Calculated properties

Crystal & System & Method & Remark & Segregation energy E_seg relative to the slab center (negative = favorable) [eV per N] \\
\hline
unsupported 6-cation-layer Hf0.5Zr0.5O2 (-111) slab cleaved from the monoclinic P21/c phase & Hf and Zr in alternate planes, bare, doped with 2 N for O and 1 O vacancy per 44 Å² cell, dopants in the outermost cation layer & r2SCAN+rVV10 & this method missed its lab check & -0.519 \\